* AgSbTeSe (space group R3m): DFT-r2SCAN formation energy from the elements -0.2 eV atom⁻¹
* CdGeO₂ (space group Pnma): r²SCAN+rVV10 (remark: doubtful: it includes the strain energy of another functional's geometry) formation energy from the elements -1.2 eV atom⁻¹
* Al4SeS3 (space group P-6m2): PET-OMat-S+D3(BJ) (machine-learned potential) formation energy from the elements -0.8 eV atom⁻¹
* PtCaO₂ (space group R3̄m): DFT-PBEsol formation energy from the elements -1.5 eV atom⁻¹
* In₂Ga₂SeTe₃ (space group Fmm2): WC (remark: doubtful: it includes the strain energy of another functional's geometry) formation energy from the elements -0.3 eV atom⁻¹
* Re₆SnGeC₂ (space group P4/mmm): DFT-PBEsol formation energy from the elements 0.5 eV atom⁻¹
* Ag₃Pd₃Sn₂ (space group P6̄m2): DFT-r2SCAN formation energy from the elements -0.2 eV atom⁻¹
* Cs₂LiBiCl₆ (space group P4/mmm): DFT (LDA) (remark: doubtful: it includes the strain energy of another functional's geometry) formation energy from the elements -1.7 eV atom⁻¹
* rock salt GeC: PET-OMAD-S (machine-learned potential) (remark: doubtful: it includes the strain energy of another functional's geometry) formation energy from the elements 1.2 eV atom⁻¹
* YAgSb₂ (space group P4/nmm): DFT-PBE formation energy from the elements -0.6 eV atom⁻¹
* fluorite-type SiO₂: DFT-PBE formation energy from the elements -1.5 eV atom⁻¹ [experiment: SiO2 (alpha, P3121): formation enthalpy = -910.94 kJ/mol (298 K)]
* MgZn₂PAs (space group P3m1): DFT (LDA) formation energy from the elements -0.4 eV atom⁻¹
* Mg₂SnSe₃ (space group P3̄m1): SevenNet-0 (machine-learned potential) formation energy from the elements -0.9 eV atom⁻¹
* NaLiSiH6 (space group F-43m): PBEsol+D3(BJ) formation energy from the elements -0.1 eV atom⁻¹
* PbSc₂B₂Se₇ (space group R32): vdW-DF-cx (remark: doubtful: it includes the strain energy of another functional's geometry) formation energy from the elements -0.6 eV atom⁻¹
* In2PSb (space group P3m1): PET-MAD-S 1.6 (machine-learned potential) formation energy from the elements -0.2 eV atom⁻¹